First-principles data

At the DFT (PBEsol) level, a sheet of Mo2SSe3 (-1% in-plane uniaxial strain perpendicular to the shortest lattice vector) shows a ΔE vs. the undeformed cell of 1.242 meV atom⁻¹ and a 2D uniaxial stress σ (positive in tension) of -1.212 N/m.

According to PBE+D3(BJ), WMo3S5Se3 (space group Pm) (+3% uniaxial strain parallel to [010]) has a ΔE vs. the undeformed cell of 9.512 meV atom⁻¹ and a longitudinal stress in uniaxial tension (+) or compression (−) of 5.391 GPa.

At the DFT (LDA) level, AlSi2TaO8 (space group I-4m2) shows an average volume per atom of 9.6 Å³ per atom.

At the PET-OMat-S (machine-learned potential) level, a sheet of ZrTiTe4 (in-plane strain: -1.2%, biaxial) shows a ΔE vs. the undeformed cell of 2.106 meV atom⁻¹ and a mean normal membrane stress (tension positive) of -0.667 N/m.

According to MEAM (force field), Fe3CoNi2 (space group P4/mmm) has a min. optical phonon freq. at Γ (imag. as negative) of 85.52 cm^-1.

At the DFT (PBEsol) level, K2BiCPO7 (space group P21/m) (+1.5% uniaxial strain along [100]) shows an electron effective mass of 1.10 m_e.

At the DFT (PBEsol) level, Zn2HfSnO6 (space group P21/c) shows a d_min(Sn–first shell) of 2.040 angstrom and a first-shell Sn bond distance (max.) of 2.121 angstrom.

According to DFT (r2SCAN), Rb4CrPtF12 (space group R-3m) (at the lattice parameters of K4CrPtF12) has a net spin moment of 0.11 μB/atom.